{"compound": "lone In adatom on stepped Pd(111) at the B step (triangular microfacet)", "method": "transition-state theory on RPBE with PBEsol's prefactor", "remark": "the same calculation in r2SCAN+rVV10 missed its lab check on barriers; the slab's magnetism may be an artefact; only a scale, as the barrier is under 3 kT", "rate constant k(100 °C) per path for terrace hops [s⁻¹]": 1.2e+11, "rate constant k(250 °C) per path for terrace hops [s⁻¹]": 2.4e+11, "rate constant k(400 °C) per path for terrace hops [s⁻¹]": 3.5e+11}